post-reaction complex of the ligand exchange IrCl3 + SiH(CH3)3 → IrHCl2 + SiCl(CH3)3 in the gas phase, S = 1 / PBE0-D3(BJ)//ωB97X-D3(BJ) (remark: not checked against measurements; strong spin-orbit coupling is left out) / H(298 K) − ΣH(free reactants, 298 K): -169.0 kJ mol⁻¹
hydroxylated (101) face of α-cristobalite (SiO2) bearing 4.9 Q³ silanols per nm², etch step (*O)2SiF2 + HCl(g) + NH3(g) → (*O)SiClF2 + *OH + NH3(g) (HCl breaking the Si-O back bond, with NH3 as the proton's relay; once the site has reacted with 1 HF), cell area 1.63 nm² / HSE06-D3(BJ)//r²SCAN+rVV10 (remark: not checked against measurements; a proton is already shared or passed in the adsorbed state) / ΔE_ads of the co-adsorbed reactant pair (negative if favorable): -1.90 eV